First-principles data

## oxygen vacancy in low-density amorphous InGaZnO₄ (5.53 g/cm³), averaged over samples, EF at the CBM, relative to ½O₂
r²SCAN results
remark: a learned potential made the glass; not checked against measurements
formation energy E^f[X^q] of the lowest-energy site, q = +2: 2.27 eV
formation energy E^f[X^q] of the lowest-energy site, q = 0: 2.68 eV

## H interstitial in 3:1:1 (In:Ga:Zn) amorphous In-Ga-Zn oxide, number of atoms: 168, sample index: 7, Fermi level: CBM, reference: ½H₂
r²SCAN results
remark: a learned potential made the glass; not checked against measurements; the trap may ionise in a larger cell
lowest formation energy over all sites for a hydroxyl next to two trapped electrons at charge -1: 0.33 eV

## H at an interstitial site in amorphous In-Ga oxide (In:Ga = 1:5 at. ratio), number of atoms: 180, sample index: 3, Fermi level: CBM, reference: ½H₂
HSE results
remark: a learned potential made the glass; not checked against measurements
formation energy E^f[X^q] of the lowest-energy site, q = +1: -1.05 eV
ΔEf(q = -1) at the lowest-energy site, with q = -1 limited to the hydride: 0.73 eV

## an O vacancy in amorphous Ga-Zn oxide (Ga:Zn = 1:5), 150-atom sample no. 7, Fermi level at the conduction band minimum, against ½O2
HSE results
remark: a learned potential made the glass; not checked against measurements
formation energy E^f[X^q] of the lowest-energy site, q = 0: 2.69 eV